Computed values

Task: estimate the result of a mean-field microkinetic model on RPBE//rev-vdW-DF2 (worse than guessing on published processes) for thermal ALD of ZrSi2 on Si-terminated ZrSi2(021) (axes c < a < b) from Zr(CH3)2Cp2, then Si3H8 (doses: 10 Pa for 2 s then 100 Pa for 10 s, with 5 s purges) (remark: this model missed its lab check; the model has no sink for the precursor's carbon, so any that stays limits growth; no growth of ZrSi2; that may be false, as this functional puts deposition too far uphill).
Answer: net growth per cycle of silicon at a deposition temperature of 100 °C 0.00 atoms/nm², net growth per cycle of zirconium at a deposition temperature of 100 °C 0.00 atoms/nm², net growth per cycle of silicon at a deposition temperature of 200 °C 0.00 atoms/nm², net growth per cycle of zirconium at a deposition temperature of 200 °C 0.00 atoms/nm², net growth per cycle of silicon at a deposition temperature of 300 °C 0.00 atoms/nm² and net growth per cycle of zirconium at a deposition temperature of 300 °C 0.00 atoms/nm²

Task: estimate the result of a mean-field microkinetic model on rev-vdW-DF2 (worse than guessing on published processes) for thermal ALD of TiSi on Si-terminated TiSi(210) (axes b < c < a) from Ti(CH3)2Cp2, then Si2Cl6, then H2 (doses: 10 Pa for 2 s then 100 Pa for 10 s then 100 Pa for 10 s, with 5 s purges) (remark: this model missed its lab check; growth from the precursor alone may be false; the model has no sink for the precursor's carbon, so any that stays limits growth; some by-products' volatility is assumed; no growth of TiSi, with solid TiC favoured; that may be false, as this functional puts deposition too far uphill; the cycles swing, perhaps falsely, and their mean is taken).
Answer: net growth per cycle of silicon at a deposition temperature of 400 °C 0.076 atoms/nm² and net growth per cycle of titanium at a deposition temperature of 400 °C 0.089 atoms/nm²

Task: estimate the result of a mean-field microkinetic model on RPBE//rev-vdW-DF2 (worse than guessing on published processes) for thermal ALD of TiSi2 on Si/Ti-terminated C54-TiSi2(131) (axes a < b < c) from Ti(N(CH3)2)2Cl2, then SiH3Cl (doses: 10 Pa for 2 s then 100 Pa for 10 s, with 5 s purges) (remark: this model missed its lab check; growth from the precursor alone may be false; the model has no sink for the precursor's carbon, so any that stays limits growth; saturation is unsure, as dense layers rebuild the surface; no growth of TiSi2; that may be false, as this functional puts deposition too far uphill).
Answer: net growth per cycle of silicon at a deposition temperature of 400 °C 0.059 atoms/nm² and net growth per cycle of titanium at a deposition temperature of 400 °C 0.030 atoms/nm²